First-principles data

lithium niobite (LiNbO2) | r²SCAN shifted to the HSE06 gap | refractive index at long wavelengths: 2.79 | electronic permittivity: 7.76 | refractive index at 589 nm: 3.13 | birefringence at long wavelengths: 0.954 | birefringence at 589 nm: 1.360 | onset of direct absorption at 1 per μm: 2.41 eV
orthorhombic Ba2CrN3 (Cmce) | r2SCAN meta-GGA | mean Bader charge (Ba): 1.40 e | mean Bader charge (Cr): 1.67 e | mean Bader charge (N): -1.49 e
tetragonal Sc2V2Ge2C (I4/mmm) | r2SCAN meta-GGA | bulk modulus: 121 GPa
tetragonal La4NiBi2 (I4/mmm) | r²SCAN+rVV10 | quadrupole coupling size (Bi): 92.7 MHz | highest NQR line (Bi): 15.5 MHz
hexagonal Sc3Cu2Ag3 (P-62m) | r2SCAN meta-GGA | plasma frequency: 3.11 eV | rms Fermi velocity: 3.50 ×10⁵ m/s | resistivity times mean free path: 19.3 ×10⁻¹⁶ Ω m² | lowest plasma frequency: 2.77 eV | highest plasma frequency: 3.69 eV | resistivity times mean free path along best axis: 14.9 ×10⁻¹⁶ Ω m²
orthorhombic CaNi5As2 (Immm) | r2SCAN meta-GGA | states at the Fermi level per eV per atom of its element (Ca 3d): 0.21 | states at the Fermi level per eV per atom of its element (Ni 3d): 0.75 | states at the Fermi level per eV per atom of its element (As 4s): 0.030 | states at the Fermi level per eV per atom of its element (As 4p): 0.39
monoclinic Sr3P3N7 (P2/c) | GW (G0W0@r²SCAN) | theoretical least direct gap: 5.32 eV | quasiparticle weight at valence top: 0.79 | quasiparticle weight at conduction bottom: 0.84 | theoretical band gap with spin-orbit coupling: 5.15 eV | theoretical least direct gap with spin-orbit coupling: 5.32 eV
tetragonal W2CoRh (I4/mmm) | r2SCAN meta-GGA | theoretical band gap with spin-orbit coupling: 0.00 eV